Simulation summary

## bare MgO(100), one impact of a neutral 25 eV Ar atom, incident along the normal, aimed at a point 0.1 Å from the middle of the widest gap between the top atoms, on a line that passes 1.40 Å from O at the top and 1.45 Å from Mg at the top, slab at 0 K, depths below the host's highest atom, negative above it
r2SCAN molecular dynamics results
remark: the total energy wasn't well conserved; one trajectory, not a mean
ΔE_pot at 1.2 fs: -0.05 eV
ΔE_pot at 7.1 fs: -0.04 eV
ΔE_pot at 13 fs: 0.23 eV
ΔE_pot at 19 fs: 1.95 eV
ΔE_pot at 25.5 fs: 8.34 eV
ΔE_pot at 28.6 fs: 11.63 eV

## monoclinic hafnium oxide (No. 14), tungsten interstitial (Wᵢ), net spin 1 μB at charge -1 and 0 μB at charge -2
HISS results
remark: this method missed its lab check
ε(-/2-) − Ev: 5.89 eV
Ec − ε(-/2-): 0.69 eV

## tungsten carbide (No. 187), palladium diffusion by exchange with a vacancy, on W's site, paired with a vacancy of W
RPBE on r2SCAN geometries results
remark: not checked against measurements; activation energies built on it missed their lab check
migration energy in the (001) plane: 3.80 eV
upper bound on the barrier to 3D long-range migration, Em: 4.27 eV
energy of the highest solute–vacancy exchange transition state above the lowest-energy solute–vacancy pair: 3.07 eV

## alpha-cristobalite SiO₂ (101) surface carrying 4.9 × 10¹⁴ single silanols/cm², band of the Si-O stretch of OH bonded to Si (one mode per cell) at the reacting site after the step O-HfCl(OH)2* + H2O → O-Hf(OH)3* + HCl (earlier: HfCl4 binds at O-H and loses Cl as HCl, then H2O replaces the grafted group's Cl with OH, releasing HCl (twice)), 1.6 nm² cell
rev-vdW-DF2 results
remark: the product may have lower forms
mean bond distance of the stretching bonds: 1.630 Å

## Mo(110) with no preadsorbed species, band of the Al-C stretch of CH3 bonded to Al (one mode per cell) at the reacting site after the step AlHMe2 → AlMe2* + H*, 1.1 nm² cell
rev-vdW-DF2 results
remark: not checked against measurements; the product may have lower forms
IR intensity per cell from the dynamic dipole normal to the surface: 7.6 km/mol

## iridium oxide (No. 136), one I atom captured by the O monovacancy, I next to 4 Ir and 6 O, including the vacancy's formation, I taken from I2 gas, removed O referred to the pure element
r2SCAN results
remark: not checked against measurements
solution energy without ZPE correction: 7.48 eV
dissolution energy including zero-point vibrational energy: 7.51 eV

## Sb in place of one Sc atom 4.8 Å below the Sc-terminated ScSi(010) surface, axes c < a < b
rev-vdW-DF2 results
remark: this method missed its lab check on pure metals
ΔE_sub (Sb from SbH₃(g) − 3/2 H₂(g), Sc to Sc(s)): 1.78 eV

## Al₈SbAs₇ (No. 216), fluorine substituting for antimony (F(Sb)), an ordered alloy
HSE06 results
remark: a further charge may be stable
max. stable charge state q: 2 e
minimum stable charge state: 0.00 e